crystal  symmetry  system  functional  remark  result
Cd5ZnSTe5  P3m1  -  PET-OMat-S+D3(BJ) (machine-learned potential)  without LO-TO splitting  highest zone-center phonon 270 cm-1
C22H18O2  P-1  -  rVV10  -  longest distance from C to its first shell of neighbours 1.522 Å
Pb4Sn3Se7  R3m  -  hybrid DFT (HSE06)  -  calculated smallest direct gap 0.289 eV
Sn3S2Se4  P-3m1  P-3m1 ordering, 17% unlike pairs  rev-vdW-DF2  -  volume 25.2 Å³/atom
Pd3InSn2  P6/mmm  P6/mmm ordering, 30% unlike pairs  DFT (PBEsol)  -  density of states within about 0.4 eV of the Fermi level 0.467 states/eV per atom
La2MnIr3As4  P-4m2  -  DFT (r2SCAN)  -  formation energy -0.94 eV/atom
AuYO2  R-3m  -  DFT (r2SCAN)  doubtful  hole mass (harmonic mean over directions) 0.561 m_e
V2CrSi6  C222  -  MACE-MPA-0 (machine-learned potential)  -  volume 12.4 Å³/atom